Computed values

[r2SCAN+rVV10] C12H2AgBr2N4 [P-1]: elastic stiffness constant C44 = 20.4 GPa, elastic stiffness constant C55 = 5.0 GPa, elastic stiffness constant C66 = 8.7 GPa, elastic stiffness constant C14 = -0.4 GPa, elastic stiffness constant C15 = -2.8 GPa, elastic stiffness constant C16 = 0.2 GPa
[r²SCAN] Y2Ni4CuAs3 [No. 115]: elastic stiffness constant C11 = 220 GPa, elastic stiffness constant C12 = 70.7 GPa, elastic stiffness constant C13 = 122 GPa, elastic stiffness constant C33 = 196 GPa, elastic stiffness constant C44 = 58.1 GPa, elastic stiffness constant C66 = 36.3 GPa
[r2SCAN+rVV10] C12H14CdCl2N2 [No. 14]: elastic stiffness constant C11 = 25.8 GPa, elastic stiffness constant C12 = 3.2 GPa, elastic stiffness constant C13 = 10.9 GPa, elastic stiffness constant C22 = 40.9 GPa, elastic stiffness constant C23 = 8.9 GPa, elastic stiffness constant C33 = 19.1 GPa
[r²SCAN] Rh2SnBi [No. 187]: elastic stiffness constant C11 = 182 GPa, elastic stiffness constant C12 = 124 GPa, elastic stiffness constant C13 = 98.6 GPa, elastic stiffness constant C33 = 240 GPa, elastic stiffness constant C44 = 84.1 GPa
[r2SCAN+rVV10] Ag2InSnS4 [No. 31]: elastic stiffness constant C11 = 97.9 GPa, elastic stiffness constant C12 = 53.0 GPa, elastic stiffness constant C13 = 50.0 GPa, elastic stiffness constant C22 = 57.8 GPa, elastic stiffness constant C23 = 32.1 GPa, elastic stiffness constant C33 = 73.3 GPa
[r²SCAN] KNaLiPS4 [No. 82]: elastic stiffness constant C11 = 59.6 GPa, elastic stiffness constant C12 = 20.2 GPa, elastic stiffness constant C13 = 18.3 GPa, elastic stiffness constant C33 = 34.4 GPa, elastic stiffness constant C44 = 15.4 GPa, elastic stiffness constant C66 = 12.5 GPa
[r²SCAN] K3Rh(C2O4)2Cl2·4H2O [No. 12]: elastic stiffness constant C46 = 2.0 GPa
[r2SCAN+rVV10] C16H22O2 [P-1]: elastic stiffness constant C24 = 0.7 GPa, elastic stiffness constant C25 = -2.9 GPa, elastic stiffness constant C26 = -1.7 GPa, elastic stiffness constant C34 = -2.4 GPa, elastic stiffness constant C35 = 3.1 GPa, elastic stiffness constant C36 = -1.2 GPa